First-principles data

Crystal, Symmetry, Case, Theory, Remark, Computed smallest direct gap [eV], experiment
RbNa2Ag3P2, "R-3m, rhombohedral", -, DD-r²SCANH, -, 1.266, -
Sn2Ge2SeTe3, Pm, -0.8% uniaxial strain along [010], r²SCAN0, -, 1.706, -
CIn4Cl6O, "R3m, rhombohedral", -, HSE06+D3, -, 2.861, -
cobalt phosphoselenide, "P21/c, monoclinic", "biaxially strained by +2.4% in the (100) plane, cell otherwise fixed", HSEsol, -, 1.392, -
Rb2CaF2I2, "I4/mmm, tetragonal", -, HSE06, -, 5.216, -
tetragonal BTO, -, -, LDA+U, doubtful, 2.250, "smallest direct gap = 3.05 eV (298 K, optical absorption)"
SrMgO4, "C2, monoclinic", -, r2SCAN, -, 3.940, -
Rb3VTe4, "I-43m, cubic", at the lattice parameters of K3VTe4, GW (G0W0@r²SCAN), -, 2.090, -